| Compound | Space group | Functional | Remark | Formation energy [eV/atom] | measured |
|---|---|---|---|---|---|
| Cu3 Sn1 | P-6m2 | r²SCAN | doubtful: it includes the strain energy of another functional's geometry | 0.37 | Cu3 Sn1 (ε): formation enthalpy -30 kJ/mol |